compound & case & functional & remark & result \\
\hline
the reaction CCHCH2CCCHCHC* → CCH2CHC* + CCHCHC* on Ir(111) & - & RPBE//rev-vdW-DF2 & - & reaction barrier measured from the adsorbed reactant 1.57 eV \\
the reaction SiHF3* → SiF3* + H* on Si-terminated PtSi(011) (axes b < a < c) & - & RPBE//rev-vdW-DF2 & the reactant is unbound in this method, so this means little & reaction barrier measured from the adsorbed reactant 0.44 eV \\
reaction Al(hfac)(CH3)* → Al(CH3)* + hfac* on Ru(0001) & hfac: hexafluoroacetylacetonate & RPBE//rev-vdW-DF2 & - & reaction barrier measured from the adsorbed reactant 1.20 eV \\
the reaction BHN(CH3)2* → BN(CH3)2* + H* on Mo(110) & - & optB88-vdW//rev-vdW-DF2 & the same calculation in rev-vdW-DF2 missed its lab check & reaction barrier measured from the adsorbed reactant 0.36 eV \\
O$_2$_ad → 2 O_ad on Rh(111) & - & r2SCAN+rVV10//rev-vdW-DF2 & the same calculation in rev-vdW-DF2 missed its lab check; the slab's lower magnetic state isn't used & reaction barrier measured from the adsorbed reactant 0.15 eV; E$_a$,app (from the gas-phase reactant) -1.56 eV \\
reaction Ni(iPr-amd)2* → Ni(CH3CH(CH2)NC(CH3)NCH(CH3)CH3)(iPr-amd)* + H* on Al/Ni-terminated NiAl(110) precovered with 8.5 H per nm² & 1.64 nm² cell, iPr-amd: N,N'-diisopropylacetamidinate & RPBE//rev-vdW-DF2 & the reactant is unbound in this method, so this means little & reaction barrier measured from the adsorbed reactant 1.25 eV \\
SiHF* → SiF* + H* on the Si/Ti-terminated C54-TiSi$_2$(131) surface (lattice parameters a < b < c) & - & rev-vdW-DF2 & this method missed its lab check & reaction barrier measured from the adsorbed reactant 0.39 eV \\
surface decomposition of SiBr$_3$CH$_3$* to SiBr$_2$CH$_3$* + Br* on the Si termination of tetragonal-phase MoSi$_2$(112) & - & optB88-vdW//rev-vdW-DF2 & the same calculation in rev-vdW-DF2 missed its lab check & reaction barrier measured from the adsorbed reactant 0.57 eV; E$_a$,app (from the gas-phase reactant) -0.08 eV \\
reaction Ru(CH3NC(CH3)NCH2)* → Ru* + CH3NC(CH3)NCH2* on Ru/Si-terminated CsCl-type RuSi(110) & - & rev-vdW-DF2 & this method missed its lab check; the saddle is mainly another motion than the bond's breaking & reaction barrier measured from the adsorbed reactant 1.43 eV \\
surface decomposition of CH$_3$* to CH$_2$* + H* on the Al termination of RuAl(100) & - & rev-vdW-DF2 & this method missed its lab check & reaction barrier measured from the adsorbed reactant 1.94 eV \\
the reaction cyclo[CCCH2CH2CH(O)CH]* → CCH2CH2CH(O)CHC* on W(110) & - & optB88-vdW//rev-vdW-DF2 & the same calculation in rev-vdW-DF2 missed its lab check & reaction barrier measured from the adsorbed reactant 0.81 eV \\
reaction Al(Me-amd)(C2H5)2* → Al(Me-amd)(C2H5)* + C2H5* on Al-terminated θ-CuAl2(001) & Me-amd: N,N'-dimethylacetamidinate & rev-vdW-DF2 & this method missed its lab check; the saddle has no imaginary mode on a rigid slab & reaction barrier measured from the adsorbed reactant 0.54 eV; E$_a$,app (from the gas-phase reactant) -1.25 eV \\
reaction EtCpH* → (EtCp)* + H* on Si-terminated IrSi(011) (axes b < a < c) & EtCpH: 1-ethylcyclopentadiene & optB88-vdW//rev-vdW-DF2 & the same calculation in rev-vdW-DF2 missed its lab check & reaction barrier measured from the adsorbed reactant 0.85 eV; E$_a$,app (from the gas-phase reactant) -1.03 eV \\
CH$_3$N(C)CH$_2$CH$_2$NC(a) → CH$_3$N(C)CH$_2$CHNC(a) + H(a) on CoAl(110)-Al/Co & - & r2SCAN+rVV10//rev-vdW-DF2 & the same calculation in rev-vdW-DF2 missed its lab check; the slab's lower magnetic state isn't used & reaction barrier measured from the adsorbed reactant 1.43 eV \\
SiFI(a) → SiF(a) + I(a) on NiSi(111)-Ni/Si & - & rev-vdW-DF2 & this method missed its lab check; the surface itself rearranges; an adsorbate has partly split; the saddle has no imaginary mode on a rigid slab; the saddle is mainly another motion than the bond's breaking & reaction barrier measured from the adsorbed reactant 0.11 eV \\
reaction Ta((CH3)3CN)(N(CH3)2)2(NH3)* → Ta((CH3)3CN)(HN(CH3)2)(N(CH3)2)(NH2)* on N-terminated ε-TaN(10-11) & - & rev-vdW-DF2 & this method missed its lab check & reaction barrier measured from the adsorbed reactant 0.79 eV \\
the reaction Al(dmap)(CH3)* → Al(CH3)* + dmap* on Cu(111) & dmap: 1-dimethylamino-2-propoxide & rev-vdW-DF2 & this method missed its lab check; the saddle has no imaginary mode on a rigid slab; DFT didn't follow the whole path & reaction barrier measured from the adsorbed reactant 1.53 eV \\
the reaction Al(CH3)(Cp)* → Al(CH3)* + (Cp)* on Al/Sc-terminated Al3Sc(111) & - & RPBE//rev-vdW-DF2 & - & reaction barrier measured from the adsorbed reactant 0.03 eV \\
decomposition of surface-bound Ni(CH$_3$N(CH$_3$)CH$_2$C(CH$_3$)O) to adsorbed Ni and adsorbed CH$_3$N(CH$_3$)CH$_2$C(CH$_3$)O on nickel (111) & - & r2SCAN+rVV10//rev-vdW-DF2 & the same calculation in rev-vdW-DF2 missed its lab check; close to its periodic image, so may depend on the cell's size & reaction barrier measured from the adsorbed reactant 0.35 eV \\